Calculations on K on Ga's site in wurtzite GaN (P63mc) (charge 0, spin 1, about Cs symmetry, nucleus: N with 4 Ga at 1.92 to 1.96 Å, 2.84 Å from the atom with the most spin, mean of 2 alike) with DFT-HSE06 yield an isotropic ¹⁴N hyperfine coupling a of 2.18 MHz, an axial ¹⁴N hyperfine coupling b (A∥ = a + 2b) of 1.22 MHz, a quadrupole coupling eQVzz/h of ¹⁴N of -0.20 MHz, a field-gradient asymmetry η of 0.81, a net spin on the atom (in its Voronoi cell) of 0.041 electrons and a net s spin on the atom (in its PAW sphere) of 0.002 electrons.
With PBEsol on HSE06 geometries, we obtain for Si on B's site next to Si on B's site in BN (F-43m) (charge +1, spin 1/2, about C2v symmetry, nucleus: N with 2 B at 1.52 Å and 2 Si at 1.71 Å, 1.71 Å from the atom with the most spin) an isotropic ¹⁴N hyperfine coupling a of 33.5 MHz, an axial ¹⁴N hyperfine coupling b (A∥ = a + 2b) of 3.63 MHz, a quadrupole coupling eQVzz/h of ¹⁴N of -1.01 MHz and a net spin on the atom (in its Voronoi cell) of 0.078 electrons.
With DD-PBE0 on HSE06 geometries, we obtain for a substitutional Si impurity at the Zr site complexed with a substitutional N impurity at the O site in monoclinic zirconia (P21/c) (charge 0, spin 1/2, on the O site with 4 Zr at a mean 2.21 Å, about C1 symmetry, nucleus: N with 1 Si at 1.77 Å and 3 Zr at 2.42 to 2.86 Å, part of the defect and with the most spin) (remark: this charge is never the stable one) an isotropic ¹⁴N hyperfine coupling a of 23.9 MHz, an axial ¹⁴N hyperfine coupling b (A∥ = a + 2b) of 35.6 MHz, a quadrupole coupling eQVzz/h of ¹⁴N of 4.83 MHz and a net spin on the atom (in its Voronoi cell) of 0.778 electrons.
With DD-PBE0 on HSE06 geometries, we obtain for O in an interstitial position complexed with a substitutional Mg impurity at the Si site in β-silicon nitride (P63/m) (charge -1, spin 1/2, about Cs symmetry, nucleus: N with 2 Si at 1.64 to 1.66 Å and 1 Mg at 1.92 Å, 2.75 Å from the atom with the most spin, mean of 2 alike) an isotropic ¹⁴N hyperfine coupling a of 0.58 MHz, an axial ¹⁴N hyperfine coupling b (A∥ = a + 2b) of 1.08 MHz, a quadrupole coupling eQVzz/h of ¹⁴N of 1.55 MHz and a net spin on the atom (in its Voronoi cell) of 0.016 electrons.
Calculations on N on P's site next to a vacancy of Ga in zinc-blende GaP (F-43m) (charge -1, spin 1, about C3v symmetry, nucleus: N with 3 Ga at 1.91 Å, part of the defect, 4.12 Å from the atom with the most spin) with DD-PBE0 on HSE06 geometries yield an isotropic ¹⁴N hyperfine coupling a of -0.29 MHz, an axial ¹⁴N hyperfine coupling b (A∥ = a + 2b) of -0.02 MHz, a quadrupole coupling eQVzz/h of ¹⁴N of -3.29 MHz and a net spin on the atom (in its Voronoi cell) of 0.005 electrons.
With DFT-HSE06, we obtain for the N vacancy complexed with a substitutional Sc impurity at the Al site in aluminum nitride (charge 0, spin 1/2, about Cs symmetry, nucleus: N with 4 Al at 1.87 to 1.89 Å, 3.62 Å from the atom with the most spin, mean of 2 alike) an isotropic ¹⁴N hyperfine coupling a of 19.9 MHz, an axial ¹⁴N hyperfine coupling b (A∥ = a + 2b) of 2.33 MHz, a quadrupole coupling eQVzz/h of ¹⁴N of -0.16 MHz, a field-gradient asymmetry η of 0.59, a net spin on the atom (in its Voronoi cell) of 0.053 electrons and a net s spin on the atom (in its PAW sphere) of 0.007 electrons.
Calculations on a substitutional N impurity at the O site complexed with a substitutional N impurity at the O site in HZO (Pc) (polar orthorhombic phase, Hf and Zr in alternate (001) planes, charge -1, spin 1/2, on the O site with 2 Hf and 1 Zr at a mean 2.11 Å and the O site with 2 Hf and 2 Zr at a mean 2.19 Å, about C1 symmetry, nucleus: N with 2 Zr at 2.09 to 2.20 Å and 2 Hf at 2.11 to 2.18 Å, part of the defect, 2.84 Å from the atom with the most spin) with DFT-HSE06 (remark: this charge is never the stable one) yield an isotropic ¹⁴N hyperfine coupling a of 6.28 MHz, an axial ¹⁴N hyperfine coupling b (A∥ = a + 2b) of 3.43 MHz, a quadrupole coupling eQVzz/h of ¹⁴N of -0.99 MHz, a field-gradient asymmetry η of 0.72, a net spin on the atom (in its Voronoi cell) of 0.063 electrons and a net s spin on the atom (in its PAW sphere) of 0.003 electrons.
With DD-PBE0 on HSE06 geometries, we obtain for N on the O site complexed with a substitutional F impurity at the O site in sinoite (disilicon dinitride oxide) (charge +1, spin 1/2, about Cs symmetry, nucleus: N with 3 Si at 1.72 to 1.73 Å, 2.76 Å from the atom with the most spin, mean of 2 alike) an isotropic ¹⁴N hyperfine coupling a of 2.21 MHz, an axial ¹⁴N hyperfine coupling b (A∥ = a + 2b) of 1.77 MHz, a quadrupole coupling eQVzz/h of ¹⁴N of -2.11 MHz and a net spin on the atom (in its Voronoi cell) of 0.027 electrons.
With DD-PBE0 on HSE06 geometries, we obtain for a substitutional N impurity at the O site complexed with a substitutional Li impurity at the Mg site in magnesium oxide (charge +3, spin 1/2, about Cs symmetry, nucleus: N with 2 O at 1.36 Å, 1 Li at 1.86 Å and 3 Mg at 2.34 to 2.46 Å, part of the defect and with the most spin) an isotropic ¹⁴N hyperfine coupling a of 42.7 MHz, an axial ¹⁴N hyperfine coupling b (A∥ = a + 2b) of 39.3 MHz, a quadrupole coupling eQVzz/h of ¹⁴N of 4.91 MHz and a net spin on the atom (in its Voronoi cell) of 0.605 electrons.
With r2SCAN on HSE06 geometries, we obtain for a substitutional N impurity at the O site complexed with a substitutional Mg impurity at the Al site in alpha-alumina (R-3c) (charge +1, spin 1/2, about C1 symmetry, nucleus: N with 1 O at 1.42 Å, 2 Al at 1.93 to 2.06 Å and 1 Mg at 2.15 Å, part of the defect and with the most spin) (remark: in a test radical the isotropic part was over 25% off the all-electron value) an isotropic ¹⁴N hyperfine coupling a of 54.5 MHz and an axial ¹⁴N hyperfine coupling b (A∥ = a + 2b) of 39.5 MHz.
With PBEsol on HSE06 geometries, we obtain for a substitutional N impurity at the O site complexed with a substitutional Al impurity at the Y site in cubic yttrium oxide (charge +2, spin 1/2, on the Y site with 6 O at a mean 2.28 Å, about C1 symmetry, nucleus: N with 1 O at 1.39 Å, 1 Al at 1.92 Å and 1 Y at 2.39 Å, part of the defect and with the most spin) an isotropic ¹⁴N hyperfine coupling a of 19.5 MHz, an axial ¹⁴N hyperfine coupling b (A∥ = a + 2b) of 35.2 MHz, a quadrupole coupling eQVzz/h of ¹⁴N of -6.13 MHz and a net spin on the atom (in its Voronoi cell) of 0.703 electrons.